DFT results

## β-silicon nitride, gold interstitial, net spin 0 μB at charge +1 and 1 μB at charge 0
DD-r²SCAN results
remark: such values missed their lab check
lattice relaxation energy in charge state +1, starting from the relaxed structure of charge state 0: 0.94 eV
electron–phonon coupling strength (Huang–Rhys factor) in charge state +1, from the geometry of charge state 0: 14
accepting-mode phonon energy ħΩ for charge state +1, along the +1/0 configuration coordinate: 60 meV
lattice relaxation energy in charge state 0, starting from the relaxed structure of charge state +1: 1.01 eV
electron–phonon coupling strength (Huang–Rhys factor) in charge state 0, from the geometry of charge state +1: 15
accepting-mode phonon energy ħΩ for charge state 0, along the +1/0 configuration coordinate: 60 meV

## α-quartz SiO2 (P3221), Mg on Si's site, net spin 0 μB at charge 0 and 1 μB at charge -1
DFT (r2SCAN) results
remark: it has rearranged away from the named sites; the spin is unsure; a lower electronic state was found; such values missed their lab check
lattice relaxation energy in charge state 0, starting from the relaxed structure of charge state -1: 0.63 eV
lattice relaxation energy in charge state -1, starting from the relaxed structure of charge state 0: 5.57 eV

## monoclinic gallium oxide, hydrogen interstitial neighboring an oxygen vacancy defect, on the O site with 4 Ga neighbours at a mean 2.01 Å, net spin 0 μB at charge +3 and 1 μB at charge +2, in a metastable form at charge +2
hybrid DFT (HSE06) results
remark: one charge is never the lowest (negative U); the pair isn't bound at some charges; such values missed their lab check
lattice relaxation energy in charge state +3, starting from the relaxed structure of charge state +2: 1.08 eV
electron–phonon coupling strength (Huang–Rhys factor) in charge state +3, from the geometry of charge state +2: 25
accepting-mode phonon energy ħΩ for charge state +3, along the +3/+2 configuration coordinate: 37 meV
accepting-mode phonon energy ħΩ for charge state +2, along the +3/+2 configuration coordinate: 33 meV

## IGZO (InGaZnO4) (#10), zinc-on-indium antisite defect, with its cations ordered, on the In site with 6 O neighbours at a mean 2.19 Å, net spin 1 μB at charge 0 and 0 μB at charge -1, in a metastable form at charge -1
hybrid DFT (HSE06) results
remark: from an extrapolated curve; such values missed their lab check
lattice relaxation energy in charge state 0, starting from the relaxed structure of charge state -1: 0.56 eV
electron–phonon coupling strength (Huang–Rhys factor) in charge state 0, from the geometry of charge state -1: 12

## monoclinic hafnium oxide (#14), gold interstitial, net spin 1 μB at charge 0 and 0 μB at charge -1
DD-r²SCAN results
remark: one charge is never the lowest (negative U); such values missed their lab check
lattice relaxation energy in charge state 0, starting from the relaxed structure of charge state -1: 1.64 eV
lattice relaxation energy in charge state -1, starting from the relaxed structure of charge state 0: 1.26 eV

## corundum (alumina), iridium interstitial, net spin 0 μB at charge -1 and 1 μB at charge -2
DD-r²SCAN results
remark: the same atoms are lower as another defect; from an extrapolated curve; such values missed their lab check
lattice relaxation energy in charge state -2, starting from the relaxed structure of charge state -1: 2.74 eV

## 4H-silicon carbide (#186), substitutional magnesium impurity at the silicon site, on the quasi-cubic site of Si, net spin 1 μB at charge -1 and 0 μB at charge -2
hybrid DFT (HSE06) results
remark: such values missed their lab check
lattice relaxation energy in charge state -1, starting from the relaxed structure of charge state -2: 0.33 eV
electron–phonon coupling strength (Huang–Rhys factor) in charge state -1, from the geometry of charge state -2: 4.7
accepting-mode phonon energy ħΩ for charge state -1, along the -1/-2 configuration coordinate: 61 meV
lattice relaxation energy in charge state -2, starting from the relaxed structure of charge state -1: 0.41 eV
electron–phonon coupling strength (Huang–Rhys factor) in charge state -2, from the geometry of charge state -1: 5.3
accepting-mode phonon energy ħΩ for charge state -2, along the -1/-2 configuration coordinate: 69 meV

## hexagonal gallium nitride, rhodium interstitial, net spin 1 μB at charge 0 and 0 μB at charge -1, in a metastable form at charge 0
hybrid DFT (HSE06) results
remark: such values missed their lab check
lattice relaxation energy in charge state 0, starting from the relaxed structure of charge state -1: 0.57 eV
electron–phonon coupling strength (Huang–Rhys factor) in charge state 0, from the geometry of charge state -1: 11
accepting-mode phonon energy ħΩ for charge state 0, along the 0/-1 configuration coordinate: 45 meV
lattice relaxation energy in charge state -1, starting from the relaxed structure of charge state 0: 0.55 eV
electron–phonon coupling strength (Huang–Rhys factor) in charge state -1, from the geometry of charge state 0: 11
accepting-mode phonon energy ħΩ for charge state -1, along the 0/-1 configuration coordinate: 43 meV